First-principles data

SrFe₂Sb₂ (space group No. 164), in the unit cell of SrMn₂Sb₂ by DFT-LDA → magnetic moment 0.84 μB per atom
O1-nickel(IV) oxide (space group No. 164), +3.6% [1-100]/[0001] shear strain by HSE06+D3 → calculated band gap 2.63 eV